With PET-OMat-S (machine-learned potential), we obtain for neutral Zn$_{In}$ (4-fold site) in rhombohedral ZnIn$_2$S$_4$ (28-atom cell, chemical potentials of the pure elements) (remark: doubtful: it includes the strain energy of another functional's geometry) a formation energy E$_f$ of -0.45 eV.

Calculations on ScTe (P63/mmc) with DFT (r2SCAN) yield a N(E) within ~0.4 eV of E$_F$ of 0.617 states/eV per atom.

Calculations on monoclinic Ta$_2$As$_3$P (Cm, #8) with DFT (PBEsol) yield a cell length a of 9.204 Å, a b-axis length of 3.332 Å and a cell parameter along the c axis of 7.697 Å.

With PET-OMat-S (machine-learned potential), we obtain for trigonal PtSeTe (P3m1, #156) a volume per atom of 23.6 Å^3/atom.